{"compound": "TiNbRu₂", "space_group": "Fm-3m, #225", "method": "DFT (LDA)", "volume [Å3/atom]": 14.5}
{"compound": "Cd₅HgS₄Te₂", "space_group": "P3m1, #156", "method": "DFT-HSE06", "volume [Å3/atom]": 28.7}
{"compound": "Mg₂Zn₂S₃Se", "space_group": "Pm, #6", "system": "+0.8% [010] uniaxial strain", "method": "DFT-PBEsol", "volume [Å3/atom]": 21.7}
{"compound": "PtPdSn₄", "space_group": "P4/mmm, #123", "method": "DFT-HSE06", "volume [Å3/atom]": 22.7}
{"compound": "Ru4NiPd3P4", "space_group": "P-43m", "method": "DFT-r2SCAN", "volume [Å3/atom]": 13.9}
{"compound": "Mg₂Hg₂TeSe₃", "space_group": "Cm, #8", "method": "SevenNet-0 (machine-learned potential)", "volume [Å3/atom]": 30.4}
{"compound": "YIn₂Sc₃O₆", "space_group": "C2/m, #12", "method": "DFT-PBEsol", "volume [Å3/atom]": 15.6}
{"compound": "BiSbSTe₂", "space_group": "Cm, #8", "system": "-1% [010] uniaxial strain", "method": "rVV10", "volume [Å3/atom]": 31.9}